Calculated properties

| formula | symmetry | method | relative change in magnetic moment per unit volumetric strain, (dM/M)/(dV/V) | inverse volume compressibility [GPa] |
|---|---|---|---|---|
| TiV4Mn5 | P4/mmm | r2SCAN meta-GGA | 2.92 | 68.6 |